According to HSE06, Sb2O2Se [Pnnm, no. 58] has a mean atomic volume of 17.9 Å^3/atom.
According to r²SCAN, the magnesium mercury zinc selenide Mg2HgZn2Se5 [I-4m2, no. 119] has a mean atomic volume of 25.4 Å^3/atom.
At the HSE06 level, the zinc titanium oxide Zn2Ti3O8 [P63mc, no. 186] shows a mean atomic volume of 10.9 Å^3/atom.
At the HSE06 level, Mg2CdZn2S5 [I-4m2] shows a mean atomic volume of 22.1 Å^3/atom.